DFT results

According to ωB97M-V/SMD//B3LYP-D4 with no outer waters, [WO3Cl2]³⁻(aq) (TBPY-5, S = 1/2) has an IAO-derived charge on the tungsten atom of 1.61 e, a ⟨q_IAO⟩ of the Cl ligands of -0.68 e, an average IAO charge per oxo ligand of -1.09 e and an electron spin population at the tungsten centre of 0.81.